Simulation summary

Pt3RuSc2Si4 in P-4m2
functional: r2SCAN
bulk modulus K: 182 GPa

NiMn2Fe3P6O24 in P1
functional: r2SCAN+U
DOS effective mass md* of the conduction band: 2.4 m_e
300 K effective density of conduction-band states NC: 9.2e+19 per cm³
splitting between the lowest CB and the next like-spin CB: 0.56 eV
energy separation to the opposite-spin conduction band minimum: 2.32 eV
hole effective mass: 5.6 m_e
hole DOS mass mdh: 4.4 m_e

Zn4Au3Rh in P4/mmm
functional: r2SCAN
Rh 4d orbital occupancy per atom: 8.8
Rh 4d-band center vs. EF (occupied states): -2.30 eV
Au 5d orbital occupancy per atom: 9.8
Au 5d-band center vs. EF (occupied states): -5.14 eV
Zn 3d orbital occupancy per atom: 10
Zn 3d-band center vs. EF (occupied states): -7.67 eV

Ca5Ga2P6 in Pbam
functional: r2SCAN
mean net atomic charge of Ca from Bader analysis: 1.43 e
mean net atomic charge of Ga from Bader analysis: 0.69 e
mean net atomic charge of P from Bader analysis: -1.42 e

Mg3HfZr2N6 in C2/m
functional: r2SCAN
shear modulus: 137 GPa
modulus of elasticity: 332 GPa
Poisson ratio (ν): 0.21
calculated density: 6.30 g/cm^3
modulus of hydrostatic compression: 191 GPa
A^U: 0.73

Zn2PdLa2 in C2/m
functional: r2SCAN
(ρλ)_max (worst transport axis): 27.5 ×10⁻¹⁶ Ω m²

CuPbAg2Br6 in P1
functional: r2SCAN+U+rVV10
Vzz at the Pb nucleus: -7.02 ×10²¹ V/m²
Pb-site field-gradient asymmetry parameter: 0.44
Vzz at the Cu nucleus: -7.98 ×10²¹ V/m²
Cu-site field-gradient asymmetry parameter: 0.02
unsigned quadrupole coupling constant (QCC) of Cu: 42.4 MHz
highest pure quadrupole resonance frequency of copper: 21.2 MHz

NaLiY2F8 in Cmcm
functional: r2SCAN shifted to the HSE06 gap
long-wavelength index of refraction: 1.47
optical dielectric constant: 2.15
n at 589 nm: 1.47
zero-frequency electronic birefringence Δn(0): 0.002
optical birefringence at 589 nm: 0.002
Abbe value: 100